SevenNet-l3i5+D3(BJ) (machine-learned potential) run on Sr2HfTiO6 (strontium hafnium titanium oxide) (space group No. 25), uniaxial [010] strain of -1% finished: volume = 13.1 Å³ per atom